First-principles data

r2SCAN+rVV10 gives the band of the scissor of NH2 bonded to N and Ru (one mode per cell) at the reacting site after the step O-Ru(EtCp)* + N2H4 → O-Ru(NHNH2)* + EtCpH (earlier: Ru(EtCp)(dmpd) binds at O-H and loses dmpd as Hdmpd; dmpd = 2,4-dimethylpentadienyl) on α-cristobalite SiO2(101) surface with 4.9 single silanol groups per nm² (cell area 1.6 nm²) (remark: not checked against measurements; the product may have lower forms) an IR intensity per cell from the dynamic dipole normal to the surface of 2.1 km/mol.

r2SCAN+rVV10 predicts that the band of the rock of NH2 bonded to Hf (one mode per cell) at the reacting site after the step N-HfCl(NH2)2* + NH3 → N-Hf(NH2)3* + HCl (earlier: HfCl4 binds at N-H and loses Cl as HCl, then NH3 replaces the grafted group's Cl with NH2, releasing HCl (twice)) on NH2/NH-terminated β-Si3N4(0001) (6.0 NH2 nm⁻², 6.0 NH nm⁻²) (cell area 1.5 nm²) (remark: not checked against measurements; the product may have lower forms; less sure, as it couples to atoms that were held) has an IR intensity per cell from the dynamic dipole normal to the surface of 14 km/mol.